DFT results

| Compound | Space group | Case | Theory | Remark | Result |
|---|---|---|---|---|---|
| Al₃As₄In | P4̄3m | Pd on the Al site, an ordered alloy | r²SCAN with HSE06 band edges | - | max. stable charge state q 1 e; lowest thermodynamically stable charge state -2 e |
| AlInP₂ | P4̄m2 | W on the Al site | DD-RSH-CAM | a charge may not be stable | max. stable charge state q 2 e |
| zircon-type O₄SiZr | - | Ta on the Si site | HSE06 | a further charge may be stable; this method missed its lab check | max. stable charge state q 1 e |
| MgZnO2 | Pmc21 | Cu on Mg's site, an ordered alloy | HSE06 | this method missed its lab check | max. stable charge state q 1 e; lowest thermodynamically stable charge state -1 e |
| HfSiO4 | I41/amd | Se on O's site | DD-RSH-CAM | a further charge may be stable | max. stable charge state q 6 e; lowest thermodynamically stable charge state -2 e |
| cubic O₃SrTi | Pm3̄m | Ce on the Sr site | DD-RSH-CAM | a further charge may be stable; not checked against measurements | max. stable charge state q 2 e; lowest thermodynamically stable charge state 0.00 e |
| B1 PbSe | - | B at an interstitial site | DD-RSH-CAM | a lower state may be missing; a further charge may be stable; this method missed its lab check | max. stable charge state q 3 e; lowest thermodynamically stable charge state 0.00 e |
| AlGaSb₂ | P4̄m2 | Re on the Ga site, an ordered alloy | HSE06 | - | max. stable charge state q 1 e; lowest thermodynamically stable charge state 0.00 e |